Q: What does r²SCAN+rVV10 give for the reaction Ti(NMe2)4 → C8H23N4Ti* + H* (by C-H scission; Ti(NMe2)4 = tetrakis(dimethylamido)titanium) at a full inhibitor layer of aniline (bound by aniline → C6H6N* + ½ H2; 1.9 per nm²), less one molecule per cell, on Ru(0001) (clean surface) (A = 1.57 nm² per cell)?
A: The atoms-in-molecules (AIM) charge of the reacting Ru atom at the transition state is 0.04 e, the atoms-in-molecules (AIM) charge of the reacting C atom at the transition state is 0.22 e and the atoms-in-molecules (AIM) charge of the reacting H atom at the transition state is -0.03 e.